We ran HSE06 fit to orders, Monte Carlo on GdRhTe (space group F-43m) (transition: either) and found that its magnetic transition temperature from a fit to HSE06 energies of spin configurations is 20 K.